DFT results

At the r²SCAN level, tetragonal Pd2Ge (I4/mmm, No. 139) shows a bulk modulus of 153 GPa.

At the HSE06 level, tetragonal YSbOS2 (P4/nmm, No. 129) shows a theoretical band gap of 0.20 eV.

At the r²SCAN level, hexagonal IrAl3 (P6_3/mmc, No. 194) shows a surface energy of the lowest termination of the easiest face of 1.27 J/m² and a work function of the lowest termination of the easiest face of 3.73 eV.

At the r²SCAN level, tetragonal Ti4GeSb2 (I4/mcm, No. 140) shows an energy of formation of -0.61 eV/atom.

According to G0W0 with the Bethe-Salpeter equation (from r²SCAN), rhombohedral BaSb2B2O7 (R32, No. 155) (remark: estimated for the indirect exciton, with the direct one at 4.42 eV) has a theoretical optical gap by G0W0 and the Bethe-Salpeter equation of 3.86 eV.

At the r²SCAN+rVV10 level, SrCu2Sb2 (P4/nmm) shows an energy of the cheapest swap of two unlike atoms of 1.73 eV.

At the HSE06 level, monoclinic Y4Al2O9 shows a theoretical least direct gap of 6.08 eV and a theoretical band gap with spin-orbit coupling of 6.03 eV.

At the r²SCAN level, cubic Y2Ir6B(111) (Fm-3m, No. 225) shows a surface energy of 2.25 J/m2.